Calculated properties

crystal  case  theory  remark  O 1s core-level binding energy (CLBE, Fermi-level reference, aligned to one measured peak) [eV]
(110) surface of molybdenum with a 2×1 superstructure of oxygen in threefold hollows at half-monolayer coverage  O atom (in C13H17HfO; bonded to C and Hf, and to Mo of the surface) of reacted Hf(MeCp)2Me(OMe) (split into C13H17HfO (on Mo and O) and CH3 (on Mo)), θ = 0.55 nm⁻²  PBEsol ΔSCF on r²SCAN+rVV10 geometries  its lab check passed, but had no case like this; other products may be lower  531.64